Calculated properties

- Cl₄Cu₂Mn (I-4): DFT-PBEsol volume 21.3 Å³/atom
- HfS₄Se₂Ti₂ (Cm), pressure: 4 GPa: r2SCAN+D3(BJ) volume 19.4 Å³/atom
- InPd₆Te (P4/mmm): DFT-HSE06 volume 16.2 Å³/atom
- K2In2S3Te (C2): DFT-r2SCAN volume 32.0 Å³/atom